MnNbAs (P$\bar{6}$2m) / PBEsol+DMFT (remark: not the ground state) / computed band gap: 0.00 eV
AuSrAs (I4$_1$md), (110) face, 6.2 Å film / HSE06 / computed band gap: 0.94 eV
Mg6Ga2N (Fm-3m), (111) surface, 14.9 Å film / rev-vdW-DF2 / computed band gap: 0.00 eV
Sb$_2$STe$_2$ (P2/m), 2D sheet, 2 layers / HSE06+D3 / computed band gap: 0.65 eV
MoWTe$_4$ (Cmm2), 2D sheet, 1 layer / r²SCAN+rVV10 / computed band gap: 1.17 eV
ZnMgS$_2$ (Cm) / HSEsol / computed band gap: 3.63 eV
Ga$_2$Mg$_5$Ca (C2/m) / HSE03 / computed band gap: 0.00 eV
Rh$_3$Ir (Pmmm), (110) face, 4.4 Å film / PBEsol / computed band gap: 0.00 eV